- tremolite Ca$_2$Mg$_5$Si$_8$O$_{22}$(OH)$_2$: DFT-r2SCAN average electron effective mass 0.49 m0
- SrAlSi$_5$O$_2$N$_7$ [P1, No. 1]: DFT-HSE06 computed energy band gap 4.75 eV